DFT results

| compound | space group | system | method | remark | result |
|---|---|---|---|---|---|
| ZnMg3F8 | Immm, no. 71 | - | GLLB-SC | doubtful | directionally averaged hole effective mass (harmonic mean) 3.136 m0 |
| Ga2AlScO6 | R3, no. 146 | - | PBEsol | - | directionally averaged hole effective mass (harmonic mean) 2.088 m0 |
| As2SeS2 | - | sheet, strained +2% along both in-plane axes | BLYP | doubtful | directionally averaged hole effective mass (harmonic mean) 1.508 m0 |
| AlInN2 | Cm, no. 8 | ε_[010] = +2.4%, uniaxial | LAK | - | directionally averaged hole effective mass (harmonic mean) 0.591 m0 |
| Ti3HfO8 | Cmmm, no. 65 | - | optB88-vdW | - | directionally averaged hole effective mass (harmonic mean) 2.546 m0 |
| Mg2SeTe | R3m, no. 160 | - | LAK | doubtful | directionally averaged hole effective mass (harmonic mean) 0.511 m0 |
| In6TeSe2S3 | Cm, no. 8 | ε_[100] = -2.4%, uniaxial | r²SCAN+D3(BJ) | - | directionally averaged hole effective mass (harmonic mean) 0.257 m0 |
| InAlAs2 | Pmn21 | - | SCAN | - | directionally averaged hole effective mass (harmonic mean) 0.176 m0 |
| β-silicon nitride | - | ε_[1-100] = -1%, uniaxial | GFN1-xTB (tight binding) | - | directionally averaged hole effective mass (harmonic mean) 1.656 m0; strain energy Es 0.812 meV/atom; uniaxial stress (tension positive) -2.284 GPa |
| Hf2ZrO6 | C222, no. 21 | - | mBJ | doubtful | directionally averaged hole effective mass (harmonic mean) 2.906 m0 |
| SnMg4SiO8 | F-43m, no. 216 | -2.4% equibiaxial strain in (001) | vdW-DF-C09 | doubtful | directionally averaged hole effective mass (harmonic mean) 2.977 m0 |
| PbTiBa2O6 | Amm2, no. 38 | - | r2SCAN | doubtful | directionally averaged hole effective mass (harmonic mean) 0.575 m0 |
| MoW2O9 | P-3m1, no. 164 | +1% equibiaxial strain in (0001) | PBE | doubtful | directionally averaged hole effective mass (harmonic mean) 1.746 m0 |
| BiSbSe2Te | R3m, no. 160 | - | PBE+D3(BJ) | - | directionally averaged hole effective mass (harmonic mean) 0.126 m0; shear modulus (VRH average) 24.63 GPa; aggregate Young's modulus Y (VRH) 61.22 GPa; elastic constant C11 83.61 GPa; elastic constant C12 24.11 GPa |
| Y2GeSiO7 | Cm, no. 8 | - | RPBE | doubtful | directionally averaged hole effective mass (harmonic mean) 3.211 m0 |
| zinc-blende aluminum arsenide | - | - | PBEsol | - | directionally averaged hole effective mass (harmonic mean) 0.230 m0 |
| Cd3SiGe2N6 | C2/m | on the lattice of Zn3SiGe2N6 | PBEsol | doubtful | directionally averaged hole effective mass (harmonic mean) 0.573 m0 |
| Cs2Mg2SbBi | P4mm, no. 99 | - | PBEsol+D3 | - | directionally averaged hole effective mass (harmonic mean) 0.445 m0 |
| potassium lutetium sulfide | R-3m, no. 166 | under 0.5 GPa | LDA | - | directionally averaged hole effective mass (harmonic mean) 0.446 m0 |
| CuLiS | F-43m, no. 216 | - | PBEsol | - | directionally averaged hole effective mass (harmonic mean) 0.441 m0; shear modulus (VRH average) 45.24 GPa; aggregate Young's modulus Y (VRH) 113.6 GPa; elastic constant C11 127.0 GPa; elastic constant C12 52.42 GPa |
| TiHfSr2O6 | Pmm2, no. 25 | -1.5% equibiaxial strain in (010) | r²SCAN+rVV10 | - | directionally averaged hole effective mass (harmonic mean) 1.361 m0 |
| Cs2AgYF6 | Fm-3m | on the lattice of Cs2NaYF6 | LDA | doubtful | directionally averaged hole effective mass (harmonic mean) 1.995 m0 |
| Cd3ZnSe4 | P-43m, no. 215 | - | r2SCAN | - | directionally averaged hole effective mass (harmonic mean) 0.252 m0; shear modulus (VRH average) 17.92 GPa; aggregate Young's modulus Y (VRH) 48.47 GPa; elastic constant C11 68.66 GPa; elastic constant C12 47.61 GPa |
| Sb2Se2Te | - | sheet, +0.75% in-plane uniaxial strain perpendicular to the shortest lattice vector | PBE | - | directionally averaged hole effective mass (harmonic mean) 0.638 m0; strain energy Es 0.275 meV/atom; in-plane uniaxial stress (+ tensile, − compressive) 0.424 N/m |